Calculations on the (113) surface of monoclinic Pd7Se2 (space group P21/c) with DFT-r2SCAN yield a work function of 4.99 eV. With r2SCAN (on a learned potential's structures, which DFT didn't relax again where its forces were small, with any size correction from that potential's own relaxations), we obtain for HfSnO4 (space group Cmmm) a migration barrier for O by vacancies in all three directions of 1.47 eV.